Si(110), with one H on each top Si atom, surface Si atom (bonded to 3 Si, and to O of the adsorbate; 2.0 Å below the adsorbate-free surface's top heavy atom) beside reacted H2O2 (split into 2 × OH (on Si)), coverage 0.80 per nm² by HSE06 ΔSCF on r2SCAN+rVV10 geometries (remark: other products may be lower) => binding energy E$_{b}$ of the silicon 2p3/2 level with respect to the vacuum level of the surface without adsorbates (calibrated to one measured line) 104.71 eV, Si 2p3/2 CLS relative to the substrate component 0.75 eV
bare β-Si3N4(0001), surface Si atom (bonded to 3 N, and to C of the adsorbate; 0.2 Å below the adsorbate-free surface's top heavy atom) beside reacted SiMe2(NMe2)2 (split into C6H17N2Si (on N and Si) and H (on N)), coverage 0.67 per nm² by PBEsol ΔSCF on r2SCAN+rVV10 geometries (remark: its lab check passed, but had no case like this; the surface is metastable, as it has a lower form; other products may be lower) => binding energy E$_{b}$ of the silicon 2p3/2 level with respect to the vacuum level of the surface without adsorbates (calibrated to one measured line) 106.12 eV, Si 2p3/2 CLS relative to the substrate component -0.60 eV